Calculated properties

Within PBEsol, BeZnSe2 [P-4m2, #115] (+1% [001] uniaxial strain) is found to have an energy relative to the unstrained cell of 0.370 meV/atom and a uniaxial stress, positive in tension of 0.727 GPa.
Within optB88-vdW, Mg2PbSiSb4 [I-4, #82] ((001) biaxial strain, ε∥ = +1.6%, ε⊥ = 0) is found to have an energy relative to the unstrained cell of 4.320 meV/atom and a mean in-plane stress, positive in tension of 1.240 GPa.
MgZnO2 [R3m, #160] (+1.2% isotropic strain within the (10-10) plane) was studied in LDA, where its energy relative to the unstrained cell equals 1.915 meV/atom and its mean in-plane stress, positive in tension equals 2.222 GPa.
Within r²SCAN+D3(BJ), W2Mo2S7Se [P3m1, #156] (-1.5% isotropic strain within the (0001) plane) is found to have an energy relative to the unstrained cell of 7.729 meV/atom and a mean in-plane stress, positive in tension of -4.638 GPa.